Calculated properties

monoclinic ScSe$_2$ (C2/m) was studied in DFT-r2SCAN, where its formation energy equals -1.58 eV/atom. orthorhombic NaBF$_4$ was studied in rev-vdW-DF2, where its formation energy equals -3.03 eV/atom. Experimentally, it has a formation enthalpy of -1844.7 kJ/mol (298 K). orthorhombic TiPtCdCuO$_6$ (P222$_1$) was studied in r2SCAN+rVV10, where its formation energy equals -1.66 eV/atom. Within r2SCAN+rVV10, trigonal Bi$_2$Sb (P-3m1) is found to have a formation energy of 0.06 eV/atom. monoclinic CrLi$_3$F$_6$ (P2$_1$/c) was studied in r2SCAN+U, where its formation energy equals -3.11 eV/atom. monoclinic Sc$_5$BiTl$_2$Te$_{10}$ (C2/m) was studied in DFT-HSE06, where its formation energy equals -1.11 eV/atom. tetragonal LaSr$_3$O$_4$ (I4/mmm) was studied in DFT-r2SCAN, where its formation energy equals -2.95 eV/atom. hexagonal WZnN$_2$ (P6$_3$/mmc) was studied in DFT-r2SCAN, where its formation energy equals -0.41 eV/atom. Within DFT-HSE06, monoclinic RuTiYO$_6$ (C2/m) is found to have a formation energy of -2.50 eV/atom. Within r2SCAN+rVV10, triclinic (PH$_4$)Cl·3HF (P1) is found to have a formation energy of -0.97 eV/atom. rhombohedral CoFe$_3$U$_2$ (R-3m) was studied in DFT-r2SCAN, where its formation energy equals 0.03 eV/atom. orthorhombic Ga$_2$Ni$_2$CoGe (P2$_1$2$_1$2$_1$) was studied in DFT-r2SCAN, where its formation energy equals -0.27 eV/atom. Within DFT-r2SCAN, A15 Ti$_3$Sb is found to have a formation energy of -0.44 eV/atom. Within r2SCAN+rVV10, LiGa6Si (R-3m) is found to have a formation energy of -0.09 eV/atom. Within r2SCAN+rVV10, monoclinic HfEr$_2$S$_5$ (C2/m) is found to have a formation energy of -2.15 eV/atom. Within DFT-r2SCAN, tetragonal Ga$_5$AgS$_8$ (P-42m) is found to have a formation energy of -0.76 eV/atom.